{"compound": "BiRuFe2O6 (bismuth ruthenium iron oxide)", "space_group": "#146", "system": "at 2.5 GPa", "method": "DFT (PBE)", "remark": "not the ground state", "magnetization M [Bohr magnetons per atom]": 0.8}